Computed values

| formula | system | theory | remark | core-level In 3d5/2 binding-energy shift (relative to the substrate's own line) [eV] | initial-state part of the In 3d5/2 shift (relative to the substrate's own line) [eV] | final-state (screening) part of the In 3d5/2 shift (relative to the substrate's own line) [eV] |
|---|---|---|---|---|---|---|
| clean (110)-oriented InAs surface | surface In atom (bonded to 3 As, and to C of the adsorbate; 0.1 Å below the adsorbate-free surface's top heavy atom) beside the adsorbed product of the step AlMe3 → AlMe2* + Me*, adsorbed at a surface density of 0.64 × 10¹⁴ per cm² | r²SCAN ΔSCF on r²SCAN+rVV10 geometries | its lab check passed, but had no case like this; the product may have lower forms | -0.26 | -0.51 | 0.25 |